Computed values

NbV3O10 (P21) was studied in DFT-r2SCAN, where its calculated minimum vertical gap between the valence and conduction bands equals 2.15 eV.
Li2CdSiSe4 (I-4) was studied in DFT-HSE06, where its calculated minimum vertical gap between the valence and conduction bands equals 3.52 eV and its calculated E_gap with SO coupling equals 3.38 eV.